Calculated properties

According to DFT-PBE, GaTaC₂ in P3m1 has a volumetric mass density of 8.246 g/cm^3, an average distance from each atom to its closest neighbor of 2.035 Å, a lattice parameter a of 3.411 Å, a c of 16.47 Å and a mean distance between the tantalum site and the 4 closest atoms of 2.069 Å.